Computed values

Within GFN1-xTB (tight binding), alpha-titanium monoxide (#12) (-1% (001) biaxial strain) (remark: doubtful: it relaxed to a cell whose proportions differ from the given one's by over 8%) is found to have a density of electronic states g(E) within roughly 0.2 eV on either side of the Fermi level of 1.283 states/eV per atom, a strain energy of 1.263 meV per atom and an average in-plane stress (tensile positive) of -1.983 GPa.
SnZn2Se2Te (P-3m1) was studied in DFT (PBE), where its density of electronic states g(E) within roughly 0.2 eV on either side of the Fermi level equals 0.154 states/eV per atom.